Computed values

According to DFT (r2SCAN), the Va_O–As_Si pair in α-quartz silicon(IV) oxide (space group P3_221) (charge state -1) (remark: such values missed their lab check) has an initial-state O 1s core-level binding-energy shift relative to the perfect crystal (single atom 3.4 Å from the defect center, lower value of the 2 inequivalent sites at that distance) of -0.67 eV, an initial-state O 1s core-level shift (CLS, binding-energy scale) from pristine bulk for one atom in the shell 3.4 Å from the defect center, higher in value of the shell's 2 site classes of -0.57 eV, an O 1s EB(defective) − EB(pristine) in the initial-state picture for an atom 3.5 Å from the defect centre of -0.76 eV, an O 1s EB(defective) − EB(pristine) in the initial-state picture for an atom 3.7 Å from the defect centre of -0.62 eV and an O 1s EB(defective) − EB(pristine) in the initial-state picture for an atom 4.9 Å from the defect centre of -1.09 eV.

At the PBEsol ΔSCF on r²SCAN+rVV10 geometries level, a surface Ga atom (bonded to 4 O, and to N of the adsorbate; 2.3 Å below the adsorbate-free surface's top heavy atom) beside intact adsorbed HNMe2 on amorphous InGaZnO4 with 6.9 OH per nm² (coverage 0.86 per nm²) (remark: its lab check passed, but had no case like this; one small patch, and a learned potential made the glass; the surface is metastable, as it has a lower form) shows a Ga 2p3/2 chemical shift referenced to the substrate's own Ga 2p3/2 line of 0.45 eV.

At the r²SCAN ΔSCF on r²SCAN+rVV10 geometries level, a Hf atom (in C6H18HfN3; bonded to 3 N, and to 2 O of the surface) of reacted Hf(NMe2)4 (split into C6H18HfN3 (on Hf and O) and C2H7N (with H from the slab, with no bond to the surface)) on hydroxylated monoclinic HfO2(-111), with 2.3 terminal OH and 2.3 bridging OH per nm² (coverage 0.76 per nm²) (remark: its lab check passed, but had no case like this; other products may be lower; less sure for a transition metal in a compound) shows a Hf 4f7/2 chemical shift referenced to the substrate's own Hf 4f7/2 line of -0.74 eV, an initial-state contribution to the substrate-referenced hafnium 4f7/2 binding-energy shift of -0.73 eV and a final-state (screening) contribution to the Hf 4f7/2 binding energy shift from the substrate line of -0.01 eV.

At the rev-vdW-DF2 level, cyclo[C(CH(CH3)2)CHCHC(CH2)CHCH] adsorbed on Ru(0001) shows a net atoms-in-molecules (AIM) charge of the adsorbate of -0.46 e, a ΔΦ_ads at an area of 1.59 nm² per adsorbate of -0.91 eV and a highest harmonic wavenumber of the adsorbate of 3063 1/cm.